Computed values

Sr$_6$Se$_2$Te$_3$S [Cm, #8] by r2SCAN+SOC (remark: doubtful: it includes the strain energy of another functional's geometry) => mixing energy relative to Sr$_3$SeTe$_2$ and Sr$_3$SeS$_2$ in the P$\bar{3}$m1 structure 20.15 meV per atom